We ran PBEsol on Ti2VPtAl4 [#47] (at 4 GPa) and found that its net magnetization is 0.2 μ_B/atom.
When FeRhNi2 [#156] is calculated with PBE, the net magnetization is 1.2 μ_B/atom.
When FeSn3O2F10 [#12] is calculated with r²SCAN, the net magnetization is 0.3 μ_B/atom.
We ran PBE on Eu2OTe [R-3m] (+2.4% uniaxial strain along [11-20]) and found that its net magnetization is 3.5 μ_B/atom.
When Fe7CoPdNi5 [#99] is calculated with PBEsol, the net magnetization is 1.6 μ_B/atom.
When FePtNi [P3m1] (-1.5% biaxial strain in the (0001) plane, other dimensions held) is calculated with PBE, the net magnetization is 1.2 μ_B/atom.
When Rb2V2CrO7 [#113] is calculated with r²SCAN, the net magnetization is 0.3 μ_B/atom.
When 1T-VSe2 [P-3m1] is calculated with HSE06, the net magnetization is 0.4 μ_B/atom.